In/La co-substituted wurtzite AlN with cation-site fractions of 16.7% In and 16.7% La, stress-free, one quasi-random Al32In8La8N48 cell, uniform polarization reversal through the layered hexagonal structure
functional: HSE06 on r2SCAN+rVV10 geometries
remark: not checked against measurements
switching barrier: 324.1 meV per formula unit